Computed values

When Na10H(CH3)(CN2)4 (space group P-1) is calculated with G0W0@r²SCAN, the calculated direct–fundamental quasiparticle gap difference (G₀W₀, electron–hole interaction neglected) is 0.00 eV.
When Tl2Ti2O5 (space group Pbam) is calculated with r2SCAN, the average surface energy γ_avg of the Wulff particle is 0.31 J/m^2, the relative area of the most exposed facet family in the Wulff construction is 66 %, the particle flatness (Wulff model) is 1.65, the elongation of the equilibrium crystal habit is 1.22, the sphericity (Wulff construction) is 0.82 and the energy of formation for a particle 5 nanometres in size is -2.335 eV/atom.
We ran r2SCAN on hexagonal OsIr (space group P-6m2) and found that its formation energy is 0.03 eV/atom.
We ran r2SCAN on a (015) slab of orthorhombic TiPt2 (space group Immm) and found that its specific surface energy is 2.10 J/m^2.
We ran HSE06 on monoclinic HfSiS4 (space group C2/m) and found that its calculated electronic band gap is 2.26 eV.
We ran r2SCAN on rhombohedral NaLi3Ti4B12 (space group R-3m) and found that its K_0 is 75 GPa.
We ran r²SCAN+rVV10 on Yb6Mg2Sb2Te5 (space group R-3m) and found that its shear modulus is 32 GPa and its Young's modulus E is 77 GPa.
When orthorhombic In2SeS (space group Pmn2_1) is calculated with DD-RSH-CAM with spin-orbit coupling, the calculated electronic band gap is 1.67 eV.
We ran r2SCAN on the (001) surface of SrLaMgHfO5F (space group P21) (remark: may be polar) and found that its specific surface energy is 1.66 J/m^2.
When a (11-1) slab of monoclinic Ca2BeZn3P4 (space group C2/m) is calculated with r2SCAN, the specific surface energy is 0.74 J/m^2.
We ran r²SCAN+rVV10 on a (110) slab of orthorhombic Sb2TeSe5 (space group Cmcm) and found that its specific surface energy is 0.14 J/m^2.
We ran HSE06 on tetragonal BeAl2SiP4 (space group I-4) and found that its hole Fermi surface complexity factor (HSE06) is 2.7, its smallest principal hole effective mass (HSE06) is 0.57 mₑ, its largest eigenvalue of the HSE06 hole effective mass tensor is 0.59 mₑ, its minimum same-k energy spacing between the topmost valence band and the next near the valence band maximum in HSE06 is 0.01 eV, its assured valence-band Fermi surface complexity factor N_v*K* from HSE06 is 2.7 and its assured hole density-of-states effective mass (HSE06) is 1.11 mₑ.
When SnTa2O6 (space group P-1) is calculated with HSE06, the calculated E_g (direct) is 3.82 eV.
When rhombohedral RbIrSe2 (space group R-3m) is calculated with r²SCAN+rVV10, the theoretical density is 7.62 g/cm^3, the ΔE vs. competing phases is -6 meV/atom and the E_coh per atom is 4.17 eV/atom.
When a (100) slab of orthorhombic In2SnS4 (space group Pnma) is calculated with r²SCAN+rVV10, the specific surface energy is 0.51 J/m^2.
When orthorhombic Mn3Fe (space group Pmmm) is calculated with r2SCAN, the maximum local magnetic moment is 3.63 μ_B, the saturation magnetisation μ_0M_s is 1.22 T and the unsigned degree of spin polarisation at E_F is 34 %.
When LiMgInTe3 (space group Cc) is calculated with r2SCAN, the shear modulus is 12 GPa and the Young's modulus E is 31 GPa.
When the (4-3-11) surface of Y3Pt4 (space group R-3) is calculated with r2SCAN, the specific surface energy is 1.28 J/m^2.
When trigonal Li2La8Si6O24(O2) (space group P3) is calculated with HSE06, the calculated E_g (direct) is 4.63 eV and the calculated E_g^SOC is 4.62 eV.
When orthorhombic Mg2ZnTeSe2 (space group Imm2) is calculated with r²SCAN+rVV10, the formation energy is -1.11 eV/atom.
When cubic hafnium disulfide (HfS2) (space group Fd-3m) is calculated with G0W0@r²SCAN (with r²SCAN's spin-orbit coupling added), the calculated lowest direct energy gap at the G0W0 level including spin–orbit interaction is 1.68 eV and the calculated G0W0+SOC direct–fundamental gap difference is 0.00 eV.
We ran HSE06 on triclinic K15Ga15O28(NH2)F3 (space group P1) and found that its calculated electronic band gap is 4.29 eV.
When Mn3Fe10Au3N14 (space group R-3m) is calculated with r2SCAN, the theoretical density is 7.68 g/cm^3, the ΔE vs. competing phases is 107 meV/atom, the E_coh per atom is 4.57 eV/atom and the electronic DOS g(E_F) is 0.29 per eV per atom.
When hexagonal tin telluride (SnTe) (space group P6_3mc) is calculated with r²SCAN+rVV10, the formation energy is -0.09 eV/atom. Experimentally, SnTe (Fm-3m) has a formation enthalpy of -60.7 kJ/mol (298 K).